Calculations on hexagonal Al6 Cu1 Pt1 in No. 187 with LAK (remark: doubtful: it includes the strain energy of another functional's geometry) yield a formation energy of -0.2 eV/atom. With MACE-MPA-0 (machine-learned potential), we obtain for tetragonal Ag1 V7 in No. 139 a formation energy of 0.1 eV/atom. Calculations on rhombohedral Al1 Ga4 In2 Sb7 in No. 160 with vdW-DF-cx (remark: doubtful: it includes the strain energy of another functional's geometry) yield a formation energy of -0.1 eV/atom. Calculations on trigonal Ir1 La1 Nb1 O6 in No. 163 with SevenNet-l3i5 (machine-learned potential) yield a formation energy of -2.2 eV/atom. With WC, we obtain for monoclinic Ge3 S1 Se1 Te1 in No. 8 a formation energy of -0.2 eV/atom. With DFT (LDA), we obtain for Ge3Pb8C in P3m1 (remark: doubtful: it includes the strain energy of another functional's geometry) a formation energy of 0.6 eV/atom. Calculations on tetragonal Cr1 Se6 W1 in No. 129 with DFT-PBEsol yield a formation energy of 0.3 eV/atom. With DFT-PBEsol, we obtain for Ag3AuTe2 in I4132 a formation energy of 0.0 eV/atom. With DFT-PBEsol, we obtain for tetragonal Ba2 F6 Pt1 in No. 139 (remark: doubtful: a missing or small moment may come from starting with too little spin, or none) a formation energy of -2.8 eV/atom. With r²SCAN+D3(BJ), we obtain for HfBr2I2 in Cmmm a formation energy of -1.5 eV/atom. Calculations on monoclinic S1 Sn1 Te1 in No. 8 with DFT (LDA) (remark: doubtful: it includes the strain energy of another functional's geometry) yield a formation energy of -0.2 eV/atom. Calculations on trigonal La1 P2 Pt2 Sr1 in No. 164 with DFT-PBEsol yield a formation energy of -1.3 eV/atom. With DFT-r2SCAN, we obtain for rhombohedral Al1 As4 In6 Sb3 in No. 160 a formation energy of -0.1 eV/atom. With PET-MAD-S 1.6 (machine-learned potential), we obtain for orthorhombic As1 Ga10 N8 P1 in No. 21 a formation energy of -0.5 eV/atom. With DFT-r2SCAN, we obtain for ZnAlAsSe in R3m a formation energy of -0.7 eV/atom. Calculations on monoclinic S4 Se1 Sr3 Te1 Zn3 in No. 5 with DFT-PBEsol yield a formation energy of -1.2 eV/atom. Calculations on trigonal Mn1 O2 Pb2 S1 Se1 Zn1 in No. 156 with DFT-r2SCAN yield a formation energy of -1.1 eV/atom. With MS2, we obtain for tetragonal Au2 Hg2 La1 in No. 139 a formation energy of -0.5 eV/atom. With DFT (LDA), we obtain for ZrV3S5Te3 in P3m1 (remark: doubtful: it includes the strain energy of another functional's geometry) a formation energy of -0.9 eV/atom. Calculations on orthorhombic C3 Ge2 in No. 74 with HSE06+D3(BJ) yield a formation energy of 0.7 eV/atom. Calculations on rhombohedral As4 Ga1 In4 Sb1 in No. 160 with mBEEF yield a formation energy of -0.3 eV/atom. With PET-OMAD-S (machine-learned potential), we obtain for orthorhombic Al2 Cu2 Ir1 Pt1 in No. 42 a formation energy of -0.2 eV/atom. With DFT-HSE06, we obtain for In5Al3P4Sb4 in R3m a formation energy of -0.3 eV/atom. With DFT-HSE06, we obtain for CaBiSe2F in P4/nmm a formation energy of -1.8 eV/atom.